When the reaction C4H9S* → C4H9* + S* at a full inhibitor layer of butanethiol (bound by BuSH → C4H9S* + ½ H2; 5.7 per nm²) on pristine Ru(0001) (1.57 nm² supercell) is calculated with transition-state theory on r2SCAN+rVV10 (remark: this method missed its lab check on layers' densities and losses; the products may lie far above their lowest places), the log10 of the reverse rate constant in s⁻¹ at 250 °C is 9.2. When the reaction MoCl5 → MoCl4* + Cl* at a full inhibitor layer of 3-hexyne (bound by hexyne → C6H9* + ½ H2; 3.4 per nm²) on bare W(110) (1.48 nm² cell, gas at 10 Pa) is calculated with transition-state theory on rev-vdW-DF2//r2SCAN+rVV10 (remark: not checked against measurements; each molecule is taken to wait as the bound ion; from a constrained structure, not a true saddle; the inhibitors move aside, over an unknown barrier; the top may be a constrained point on the way into the layer; with estimated vibrations), the log10 of the reverse rate constant in s⁻¹ at 400 °C is 8.6. We ran transition-state theory on r2SCAN+rVV10 on the reaction HfCl4 → HfCl3* + Cl* at a full inhibitor layer of trimethoxy(propyl)silane (bound by Si(nPr)(OMe)3 → SiC5H13O2* + CH3O*; 1.7 per nm²) on bare TiN(100) (1.78 nm² cell, gas at 10 Pa) (remark: not checked against measurements; from a constrained structure, not a true saddle; with estimated vibrations) and found that its log10 of the reverse rate constant in s⁻¹ at 250 °C is 2.9 and its log10 of the fraction of impinging molecules that react at 250 °C is 0.0.